Compound, Symmetry, Theory, Result
C12H17NO3S, P-1, r2SCAN+rVV10, E(VB) − E(VB−1) 0.00 eV
Cu4TeSe2S, I-4, DFT-r2SCAN, dNN(Cu–S) 2.23 Å; dNN(Cu–Se) 2.36 Å; dNN(Cu–Te) 2.53 Å
YSc2Ni4Ge4, Immm, DFT-r2SCAN, unscreened plasma energy of the conduction electrons 2.66 eV; lowest principal unscreened plasma frequency 2.03 eV; lowest bulk plasmon energy 16.72 eV; opaque-surface solar absorptance α_sol 50 %; light transmittance τv of a 10 nm layer 24 %; width of the hyperbolic frequency range 0.00 eV
ZnLaAsO, R-3m, DFT-r2SCAN, 5d orbital population per La atom (occupied states) 1.4; DOS-weighted average of E − E_VBM over occupied La 5d states -4.07 eV; 4f orbital population per La atom (occupied states) 0.2; DOS-weighted average of E − E_VBM over occupied La 4f states -3.03 eV; 3d orbital population per Zn atom (occupied states) 10; DOS-weighted average of E − E_VBM over occupied Zn 3d states -7.25 eV
TiPd2Te3, P2_1/m, r2SCAN+rVV10, dNN(Pd–Te) 2.62 Å; dNN(Ti–Te) 2.71 Å
Rh4ZrY3, P4/mmm, DFT-r2SCAN, shear modulus G 37.2 GPa; tensile modulus 102 GPa; Poisson's ratio 0.37; crystallographic density Dx 8.23 g/cm^3; B 128 GPa; universal anisotropy index A^U 0.09
NaBa2Nb5O15, P4bm, DFT-r2SCAN, conduction-band effective mass parallel to the ab plane 1.0 m_e; electron effective mass along the c axis 12 m_e
Ru2Bi5O12, C2/m, DFT-r2SCAN, magnitude of the Ru spin magnetic moment with spin-orbit coupling 1.22 μ_B
Ga2ZnAu2Y, P-3m1, DFT-r2SCAN, interband ε2 at 0.5 eV 57; interband ε2 at 0.75 eV 40; interband ε2 at 1 eV 27; interband ε2 at 1.25 eV 29; interband ε2 at 1.5 eV 26; interband ε2 at 2 eV 14
RhCoZrSi2, I-4m2, DFT-r2SCAN, electric field gradient Vzz at Zr -1.50 ×10²¹ V/m²; zirconium electric field gradient (EFG) asymmetry parameter 0.07; magnitude of the Zr quadrupole coupling constant 6.38 MHz; highest nuclear quadrupole resonance frequency of zirconium 1.91 MHz; electric field gradient Vzz at Co 0.49 ×10²¹ V/m²; cobalt electric field gradient (EFG) asymmetry parameter 0.72
Al2InSc2, P4/mbm, DFT-r2SCAN, ΔEf -0.43 eV/atom
Au4GeBi, F-43m, DFT-r2SCAN, interband ε2 at 3 eV 22; interband ε2 at 5 eV 6.7
Ti2AuO, Cmcm, DFT-r2SCAN, Ti-3d N(EF) per eV per Ti atom 1.05; Au-5d N(EF) per eV per Au atom 0.12; O-2p N(EF) per eV per O atom 0.078
Au2SiSb, R-3m, DFT-r2SCAN, "plasma frequency ωp 8.49 eV; root-mean-square Fermi velocity 12.4 ×10⁵ m/s; ρλ 8.71 ×10⁻¹⁶ Ω m²; ωp,min 7.73 eV; ħω_p (max) 8.85 eV; electrical resistivity times electron mean free path (ρ·λ) for transport along the best axis 8.11 ×10⁻¹⁶ Ω m²"
Al2Pd5Ba, Immm, DFT-r2SCAN, "plasma frequency ωp 4.14 eV; root-mean-square Fermi velocity 6.67 ×10⁵ m/s; ρλ 20.6 ×10⁻¹⁶ Ω m²; ωp,min 3.40 eV; ħω_p (max) 5.07 eV; electrical resistivity times electron mean free path (ρ·λ) for transport along the best axis 14.3 ×10⁻¹⁶ Ω m²"
SrTi3B4O12, C2, r2SCAN+U shifted to the HSE06 gap, "principal index of refraction at λ = 589 nm with vibration direction 44° from c 1.60; refractive index along the b axis at 589 nm 1.83; n (λ = 589 nm, E at 21° to a) 1.93"
LuRb3P2S8, P2_1, r2SCAN+rVV10, calculated band gap 2.43 eV
Mg2BaRb3Cl9, P-3m1, r2SCAN+rVV10 shifted to the HSE06 gap, ordinary index no at 589 nm (E ⊥ c) 1.64; real part of the refractive index for E ∥ c at 589 nm 1.66
InY2La, Immm, DFT-r2SCAN, "plasma frequency ωp 3.02 eV; root-mean-square Fermi velocity 3.15 ×10⁵ m/s; ρλ 17.7 ×10⁻¹⁶ Ω m²; ωp,min 2.59 eV; ħω_p (max) 3.48 eV; electrical resistivity times electron mean free path (ρ·λ) for transport along the best axis 14.1 ×10⁻¹⁶ Ω m²"
Zn5Ni6Zr, P2/m, DFT-r2SCAN, volume-normalised absorption cross-section of a small spherical particle in water over 400–700 nm 15 μm²/μm³; volume-normalised absorption cross-section of a small spherical particle in water over 700–1350 nm 4.9 μm²/μm³
AmI5, Cm, r2SCAN+rVV10, DOS at EF with SOC 0.71 per eV per atom
AcBiTiO6, P-31c, r2SCAN shifted to the HSE06 gap, ordinary index no at 589 nm (E ⊥ c) 2.27; real part of the refractive index for E ∥ c at 589 nm 2.09
Mg2Rh6N, Fm-3m, DFT-r2SCAN, average QTAIM charge of Mg 1.62 e; average QTAIM charge of Rh -0.38 e; average QTAIM charge of N -0.95 e
CoCuAs2O7, P1, r2SCAN+U shifted to the HSE06 gap, "n (λ = 589 nm, E at 18° to a) 1.90; principal index of refraction at λ = 589 nm with vibration direction 41° from c 1.97; principal refractive index at 589 nm (32° from b) 2.03"